Formula & Space group & System & Method & Theoretical smallest direct gap [eV] \\
\hline
C$_8$H$_{10}$N$_2$ & P2$_1$/c & at 6 GPa & GW (G₀W₀@PBEsol) & 8.308 \\